First-principles data

Within HSE06//r2SCAN+rVV10, the removal of one surface atom as SiF2(g) on initially adsorbate-free Si(111)-(2×2) with adatoms and rest atoms, bearing 5.9 adsorbed HF per nm² (A = 1.53 nm² per surface cell) (remark: not checked against measurements; a rebuilt layer, which a real surface needn't reach; an upper bound) is found to have a removal energy of the most easily removed site found, with surface species providing any ligands of 2.02 eV.
Within PBEsol on HSE06 geometries, a C-on-O substitution paired with a Zr-on-Si substitution in α-quartz SiO<sub>2</sub> (charge +1, spin 1/2, about C1 symmetry, nucleus: Si with 4 O at 1.59 to 1.65 Å, 2.73 Å from the atom with the most spin) (remark: a lower, rearranged state exists; the isotropic part lacks core polarization) is found to have a ²⁹Si isotropic hf coupling (A<sub>xx</sub> + A<sub>yy</sub> + A<sub>zz</sub>)/3 of -3.61 MHz and a ²⁹Si dipolar hyperfine coupling T (A∥ = a<sub>iso</sub> + 2T) of -1.46 MHz.
Within DD-PBE0 on HSE06 geometries, an Al-on-Ga substitution paired with a Zn-on-Ga substitution in wurtzite GaN (charge 0, spin 1/2, about C1 symmetry, nucleus: Ga with 4 N at 1.93 to 1.96 Å, 1.95 Å from the atom with the most spin, the highest in isotropic coupling's size of 3 such) is found to have a ⁶⁹Ga quadrupole coupling constant of 12.5 MHz and an atomic spin population (Voronoi partitioning) of -0.005 electrons.
An In atom (bonded to 6 O at 2.07 to 2.38 Å; 3.4 Å from the defect's centre; 0.1 Å into the amorphous InGaZnO4 from the interface) at an O vacancy with added H and F (charge +2; 0.9 Å into the amorphous InGaZnO4 from the interface) in a stack of a-SiO<sub>2</sub>/a-InGaZnO<sub>4</sub> stack (model 2) was studied in r2SCAN ΔSCF on HSE06 geometries (remark: atoms' shifts narrowly missed their lab check; one small model of the interface), where its ΔBE(In 3d) vs. the interior mean of defect-free amorphous InGaZnO<sub>4</sub> equals 0.75 eV.
Within RPBE, a Cl-on-S substitution paired with an O-on-S substitution in 2H-MoS<sub>2</sub> (2H structure with measured lattice constants, Cs-symmetric defect in charge state 0) is found to have an average O–Mo bond length over 3 bonds to the defect O of 2.063 Å.
Within DFT (r2SCAN), Mo at the coincidence interface of Rh(111) with N-terminated WC-type TaN(0001) (most stable site, one solute atom per 1.00 nm², matched at 16:13 surface cells, rotated by 13.9°, TaN strained by 1.5% and 1.5%) (remark: an idealized interface, with no sites tried inside the TaN) is found to have a d<sub>min</sub>(Mo-N) at the Mo solute of 2.05 Å, a d<sub>min</sub>(Mo-Rh) at the Mo solute of 2.62 Å, a Bader partial charge of the Mo impurity atom of 1.38 e, an on-site moment of the Mo solute by Hirshfeld population analysis of 0.00 μB and a Voronoi polyhedral volume of the Mo solute atom of 12.3 Å3.
Hf(NH<sub>2</sub>)I<sub>3</sub> adsorbed on HfN(100) exposing both Hf and N atoms was studied in rev-vdW-DF2, where its adsorbate net charge from Bader charge analysis equals -0.81 e, its Δφ on adsorption at 1.03 nm² per adsorbate equals 0.61 eV and its highest harmonic wavenumber of the adsorbate equals 3407 1/cm.
Within DD-PBE0 on HSE06 geometries, a Si-on-Zr substitution paired with an O self-interstitial in baddeleyite (ZrO<sub>2</sub>) (charge -1, spin 1/2, about C1 symmetry, nucleus: Zr with 7 O at 2.08 to 2.21 Å, 3.28 Å from the atom with the most spin) (remark: this charge is never the stable one) is found to have a ⁹¹Zr nuclear quadrupole coupling constant (NQCC) of 32.8 MHz and an atomic spin population (Voronoi partitioning) of -0.001 electrons.
The reaction Ti(NMe2)4 → Ti(NMe2)3* + NMe2* (dissociative adsorption) on bare Nb(110) (1.23 nm² cell) was studied in RPBE//r2SCAN+rVV10 (remark: not checked against measurements), where its E(product, best site found) − E(separated reactants) equals -0.21 eV.
Substitutional Al paired with a Li interstitial in diamond-cubic Ge (energetically preferred configuration in each charge state) was studied in hybrid DFT (HSE06), where its defect relaxation volume for q = 0 equals 8.9 Å3, its slope of the defect formation energy versus biaxial strain in the (001) plane (tensile positive) for charge state 0 equals -52 meV/%, its rate of change of the formation energy with uniaxial-stress tensile strain along [110], q = 0, lowest value over orientations equals -30 meV/% and its maximum ∂E<sub>form</sub>/∂ε over orientations, uniaxial tension along [110] with lateral relaxation, charge state 0 equals -21 meV/%.
Within r2SCAN on r2SCAN+rVV10 geometries, reacted B2H6 (split into BH2 (on Hf and O) and BH4 (on Hf)) on bare (001) surface of monoclinic HfO<sub>2</sub> (at a coverage of 0.95/nm²) (remark: the surface is metastable, as it has a lower form; other products may be lower) is found to have an E<sub>vac</sub>(with adsorbate) − E<sub>vac</sub>(without adsorbate) of 0.20 eV.
the reaction Cu(acac)2* → Cu(CH3C(O)CHC(CH2)O)(acac)* + H* on Al/Cu-terminated η2-CuAl(001) (axes b < c < a) (acac: acetylacetonate) was studied in r2SCAN+rVV10//rev-vdW-DF2 (remark: this method puts whole depositions too far uphill), where its reaction energy relative to isolated adsorbed species, without coadsorbate interactions equals -0.74 eV.